Compound & Space group & Case & Method & Remark & Volume difference from the pure host crystal per lead atom [Å³] \\
\hline
Cu & Fm-3m & ordered alloy with Pb on 1 of 16 Cu sites, neutral Cu15Pb cell of symmetry Im-3m & r2SCAN meta-GGA & good to about 1 Å³ & 14.4 \\